Calculated properties

the gas-phase dissociative electron attachment e⁻ + ScCl3(OH2) → ScCl2(OH2)⁻ + Cl was studied in B2GP-PLYP-D3(BJ)//ωB97X-D3(BJ) (remark: not checked against measurements), where its thermochemical threshold energy at 0 K equals 4.45 eV.
the gas-phase dissociative electron attachment e⁻ + AsH2(SiH3) → AsH2 + SiH3⁻ was studied in PBE0-D3(BJ)//ωB97X-D3(BJ) (remark: not checked against measurements), where its thermochemical threshold energy at 0 K equals 1.41 eV.
Within CCSD(T)//ωB97X-D3(BJ), the gas-phase dissociative ionization e⁻ + HfMe3 → HfMe2 + CH3⁺ + 2 e⁻ (remark: not checked against measurements; the spin-orbit correction may lower a closed shell slightly too much) is found to have a thermochemical threshold energy at 0 K of 12.73 eV.
Within CCSD(T)//ωB97X-D3(BJ), the gas-phase dissociative ionization e⁻ + BEt3 → BEt2⁺ + C2H5 + 2 e⁻ (remark: not checked against measurements) is found to have a thermochemical threshold energy at 0 K of 10.19 eV.
the gas-phase dissociative electron attachment e⁻ + BClI2 → BClI⁻ + I was studied in PBE0-D3(BJ)//ωB97X-D3(BJ) (remark: not checked against measurements), where its thermochemical threshold energy at 0 K equals 1.86 eV.
Within ωB97M-V//ωB97X-D3(BJ), the appearance of F⁺ from gaseous SiHFClI under electron impact (co-products: SiHClI + 2 e⁻) (remark: not checked against measurements) is found to have a thermochemical threshold energy at 0 K of 23.93 eV.
the electron-induced dipolar dissociation of gaseous MoHF5 into H⁻ and MoF5⁺ was studied in ωB97M-V//ωB97X-D3(BJ) (remark: not checked against measurements), where its thermochemical threshold energy at 0 K equals 10.52 eV.
the reaction C2F5CH2OH(g) + e⁻ → CF3CF2CH2O⁻(g) + H(g) (parent molecule: 2,2,3,3,3-pentafluoro-1-propanol) was studied in PBE0-D3(BJ)//ωB97X-D3(BJ) (remark: not checked against measurements), where its thermochemical threshold energy at 0 K equals 1.83 eV.
Within r2SCAN-D4//ωB97X-D3(BJ), the gas-phase dissociative ionization e⁻ + RhCp(CO)(NCMe) → RhCp(NCMe) + CO⁺ + 2 e⁻ (NCMe: acetonitrile) (remark: not checked against measurements) is found to have a thermochemical threshold energy at 0 K of 16.30 eV.
the gas-phase dissociative electron attachment e⁻ + GeMeCl2 → GeMeCl⁻ + Cl was studied in B2GP-PLYP-D3(BJ)//ωB97X-D3(BJ) (remark: not checked against measurements), where its thermochemical threshold energy at 0 K equals 1.63 eV.
Within PBE0-D3(BJ)//ωB97X-D3(BJ), the gas-phase ion-pair formation e⁻ + Ir(EtCp) → Ir⁻ + EtCp⁺ + e⁻ (remark: not checked against measurements; a ground state's spin is unsure) is found to have a thermochemical threshold energy at 0 K of 9.33 eV.
the appearance of Br⁺ from gaseous CoClBr under electron impact (co-products: CoCl + 2 e⁻) was studied in r2SCAN-D4//ωB97X-D3(BJ) (remark: not checked against measurements), where its thermochemical threshold energy at 0 K equals 15.61 eV.
Within ωB97M-V//ωB97X-D3(BJ), dissociative electron attachment to gas-phase CH2=CF forming CH2C⁻ + F (parent molecule: 1-fluorovinyl radical) (remark: not checked against measurements) is found to have a thermochemical threshold energy at 0 K of 3.37 eV.
the gas-phase dissociative ionization e⁻ + Mg(NHMe)2 → Mg(NHMe) + NHMe⁺ (rearranged) + 2 e⁻ was studied in CCSD(T)//ωB97X-D3(BJ) (remark: not checked against measurements), where its thermochemical threshold energy at 0 K equals 9.20 eV.
e + BF(OH) → OH + BF+ + 2e (dissociative ionization, gas phase) was studied in ωB97M-V//ωB97X-D3(BJ) (remark: not checked against measurements), where its thermochemical threshold energy at 0 K equals 14.99 eV.
Within PBE0-D3(BJ)//ωB97X-D3(BJ), the gas-phase ion-pair formation e⁻ + ZrCl4(NHMe2) → ZrCl3(NHMe2)⁺ + Cl⁻ + e⁻ (remark: not checked against measurements) is found to have a thermochemical threshold energy at 0 K of 7.05 eV.
Within PBE0-D3(BJ)//ωB97X-D3(BJ), the NiPr2⁺ (isomerized) + Zn + 2e⁻ channel in electron-impact ionization of gas-phase Zn(NiPr2) (remark: not checked against measurements) is found to have a thermochemical threshold energy at 0 K of 5.63 eV.
the reaction RuBr(CO)4(g) + e⁻ → Ru(CO)4⁻(g) + Br(g) was studied in PBE0-D3(BJ)//ωB97X-D3(BJ) (remark: not checked against measurements), where its thermochemical threshold energy at 0 K equals 0.50 eV.
Within ωB97M-V//ωB97X-D3(BJ), the gas-phase dissociative electron attachment e⁻ + ZrCl3(NHMe) → ZrCl3 + NHMe⁻ (remark: not checked against measurements) is found to have a thermochemical threshold energy at 0 K of 3.62 eV.
the gas-phase dissociative electron attachment e⁻ + GaMe2(hfac) → GaMe2⁻ + hfac (hfac: hexafluoroacetylacetonato) was studied in PBE0-D3(BJ)//ωB97X-D3(BJ) (remark: not checked against measurements), where its thermochemical threshold energy at 0 K equals 3.93 eV.
the gas-phase dissociative ionization e⁻ + BaI → Ba⁺ + I + 2 e⁻ was studied in CCSD(T)//ωB97X-D3(BJ) (remark: not checked against measurements; the neutral has a lower form), where its thermochemical threshold energy at 0 K equals 8.28 eV.
Within ωB97M-V//ωB97X-D3(BJ), the gas-phase dissociative electron attachment e⁻ + MoMeCl4 → MoMeCl3 + Cl⁻ (remark: not checked against measurements) is found to have a thermochemical threshold energy at 0 K of -1.59 eV.
Within r2SCAN-D4//ωB97X-D3(BJ), the gas-phase dissociative ionization e⁻ + As(SiH3) → As⁺ + SiH3 + 2 e⁻ (remark: not checked against measurements; an atom's spin-orbit lowering may be too small) is found to have a thermochemical threshold energy at 0 K of 12.41 eV.
the gas-phase dissociative electron attachment e⁻ + iPr-amd → (CH3)2CHNCNCH(CH3)2⁻ + CH3 (parent molecule: the neutral radical of the N,N'-diisopropylacetamidinato ligand) was studied in PBE0-D3(BJ)//ωB97X-D3(BJ) (remark: not checked against measurements), where its thermochemical threshold energy at 0 K equals 1.50 eV.